Computed values

Q: What does HSE06 hybrid DFT give for cubic SnCd$_4$GeO$_8$ (F$\bar{4}$3m)?
A: The calculated widest gap near the Fermi level is 2.026 eV and the calculated gap between filled and empty levels is 2.026 eV.

Q: What does HLE16 give for gallium replacing boron (Ga$_{\mathrm{B}}$) in beta-NaBH$_4$ (P4$_2$/nmc) (sublattice concentration 1/8)?
A: The calculated widest gap near the Fermi level is 7.270 eV and the calculated gap between filled and empty levels is 7.270 eV.

Q: What does r2SCAN meta-GGA give for the neutral phosphorus vacancy (V$_{\mathrm{P}}$) (next to 4 Al) in monoclinic Al$_2$InN$_2$P (Cm) (36 atoms/cell)?
A: The calculated widest gap near the Fermi level is 0.691 eV and the calculated gap between filled and empty levels is 0.145 eV.

Q: What does TASK give for Sn substituting for Al (site 4 of 6) in Al3As2Sb (Pm) (1 in 12)?
A: The calculated widest gap near the Fermi level is 0.803 eV and the calculated gap between filled and empty levels is 0.000 eV.

Q: What does DD-PBE0 give for lead replacing magnesium (Pb$_{\mathrm{Mg}}$) in antifluorite Mg$_2$C (sublattice concentration 1/32) (remark: doubtful: the moment doesn't fit the electron count, so bands are partly filled on this k-mesh)?
A: The calculated widest gap near the Fermi level is 0.470 eV, the calculated gap between filled and empty levels is 0.000 eV, the net spin moment of the cell is 0.750 μB and the largest spin moment on one atom is 0.113 μB.

Task: estimate the DD-r2SCANH result for tetragonal HfSrO$_3$.
Answer: calculated widest gap near the Fermi level 6.547 eV and calculated gap between filled and empty levels 6.547 eV
In the lab, HfSrO3 (cubic perovskite, Pm-3m) shows a band gap of 6.1 eV.

Task: estimate the TASK result for rhombohedral SrB$_2$PtO$_6$ (R$\bar{3}$).
Answer: calculated widest gap near the Fermi level 2.970 eV and calculated gap between filled and empty levels 2.970 eV

Task: estimate the CAM-B3LYP result for nitrogen replacing oxygen (N$_{\mathrm{O}}$) in rhombohedral Sn$_2$RbCsO$_3$ (R$\bar{3}$m) (sublattice concentration 1/12) (remark: doubtful).
Answer: calculated widest gap near the Fermi level 3.271 eV

Task: estimate the r2SCAN+rVV10 result for Rb2Co2NiS4 (Fmmm).
Answer: calculated widest gap near the Fermi level 0.452 eV and calculated gap between filled and empty levels 0.452 eV

Task: estimate the r2SCAN meta-GGA result for the neutral fluorine vacancy (V$_{\mathrm{F}}$) in tetragonal YCaSe$_2$F (P4/nmm) (30 atoms/cell).
Answer: calculated widest gap near the Fermi level 0.412 eV and calculated gap between filled and empty levels 0.000 eV

Q: What does r2SCAN+rVV10+SOC give for cadmium replacing yttrium (Cd$_{\mathrm{Y}}$) in orthorhombic CuYSrS$_3$ (Cmcm) (sublattice concentration 1/6)?
A: The calculated widest gap near the Fermi level is 1.703 eV and the calculated gap between filled and empty levels is 0.000 eV.

Q: What does DD-r2SCANH give for tin replacing silicon (Sn$_{\mathrm{Si}}$) in orthorhombic BaSiO$_3$ (sublattice concentration 1/8)?
A: The calculated widest gap near the Fermi level is 7.182 eV and the calculated gap between filled and empty levels is 7.182 eV.